Computed values

HfO2(-111) (monoclinic, hydroxylated, 2.3 terminal OH + 2.3 bridging OH + 2.3 H2O per nm²), surface Hf atom (bonded to 7 O; 2.0 Å below the adsorbate-free surface's top heavy atom) beside intact adsorbed Hf(NEtMe)4, coverage 0.76 × 10¹⁴ cm⁻² by HSE06 ΔSCF on r2SCAN+rVV10 geometries (remark: its lab check passed, but had no case like this; at best metastable, as a reacted form is lower; a bond of the surface opens; less sure for a transition metal in a compound) -> Hf 4f7/2 BE shift from the substrate signal 0.27 eV
β-Si3N4(0001) with 6.0 NH2 and 6.0 NH per nm², Hf atom (in a molecule with no bond to the surface; bonded to 3 N and 5 C) of intact adsorbed HfCp(NMe2)3, coverage 0.67 per nm² by PBEsol ΔSCF on r2SCAN+rVV10 geometries (remark: not checked against measurements; less sure for a transition metal in a compound) -> core-level shift (CLS) of Hf 4f7/2 referenced to Hf with 3 N and 5 C bonded neighbors in the isolated HfCp(NMe2)3 molecule -0.72 eV
bare bixbyite In2O3(111), Hf atom (bonded to 4 Cl, and to O of the surface) of intact adsorbed HfCl4, coverage 0.56 per nm² by HSE06 ΔSCF on r2SCAN+rVV10 geometries (remark: not checked against measurements; partly dissociated, with a bond stretched by over 18%; at best metastable, as a reacted form is lower; less sure for a transition metal in a compound) -> hafnium 4f7/2 core-electron binding energy shift (ΔCEBE) from Hf bonded to 4 Cl in gaseous HfCl4 -2.28 eV
α-cristobalite SiO2(101) with OSiMe3 and OH coverages of 2.4 and 2.4 nm⁻², Hf atom (in a molecule with no bond to the surface; bonded to 3 N and 5 C) of intact adsorbed HfCp(NMe2)3, coverage 0.61 × 10¹⁴ cm⁻² by HSE06 ΔSCF on r2SCAN+rVV10 geometries (remark: not checked against measurements; one of several forms of this termination; less sure for a transition metal in a compound) -> core-level shift (CLS) of Hf 4f7/2 referenced to Hf with 3 N and 5 C bonded neighbors in the isolated HfCp(NMe2)3 molecule -0.71 eV
clean Ru(0001) surface, Hf atom (bonded to 4 O, and to Ru of the surface) of intact adsorbed Hf(OiPr)4, coverage 0.63 × 10¹⁴ cm⁻² by r2SCAN ΔSCF on r2SCAN+rVV10 geometries (remark: not checked against measurements; less sure for a transition metal in a compound) -> core-level Hf 4f7/2 binding-energy shift (relative to Hf bonded to 4 O in gaseous Hf(OiPr)4, after adding the adsorbate-free surface's work function) -1.04 eV, initial-state part of the Hf 4f7/2 shift (relative to Hf bonded to 4 O in gaseous Hf(OiPr)4, after adding the adsorbate-free surface's work function) 1.55 eV, final-state (screening) part of the Hf 4f7/2 shift (relative to Hf bonded to 4 O in gaseous Hf(OiPr)4, after adding the adsorbate-free surface's work function) -2.59 eV
non-crystalline Al2O3 carrying 7.2 OH per nm² of surface, Hf atom (bonded to O and 11 C, and to O of the surface) of intact adsorbed Hf(MeCp)2Me(OMe), coverage 0.45 × 10¹⁴ cm⁻² by r2SCAN ΔSCF on r2SCAN+rVV10 geometries (remark: not checked against measurements; one small patch, and a learned potential made the glass; the surface is metastable, as it has a lower form; a bond of the surface opens; less sure for a transition metal in a compound) -> core-level Hf 4f7/2 binding-energy shift (relative to Hf bonded to O and 11 C in gaseous Hf(MeCp)2Me(OMe)) -0.06 eV, initial-state part of the Hf 4f7/2 shift (relative to Hf bonded to O and 11 C in gaseous Hf(MeCp)2Me(OMe)) 0.65 eV, final-state (screening) part of the Hf 4f7/2 shift (relative to Hf bonded to O and 11 C in gaseous Hf(MeCp)2Me(OMe)) -0.71 eV
bare Ta(110), Hf atom (bonded to 4 Cl, and to 2 Ta of the surface) of intact adsorbed HfCl4, coverage 0.81 per nm² by r2SCAN ΔSCF on r2SCAN+rVV10 geometries (remark: not checked against measurements; partly dissociated, with a bond stretched by over 18%; less sure for a transition metal in a compound) -> EB(Hf 4f7/2) + Φ(adsorbate-free surface) − EB(Hf 4f7/2 of Hf bonded to 4 Cl in gas-phase HfCl4) -4.31 eV, initial-state Hf 4f7/2 binding energy shift (vs. Hf bound to 4 Cl in gaseous HfCl4, work function of the adsorbate-free surface added) -0.76 eV, final-state (FS) term of the Hf 4f7/2 CLS (ref. Hf bound to 4 Cl in HfCl4 gas, adsorbate-free surface WF added) -3.55 eV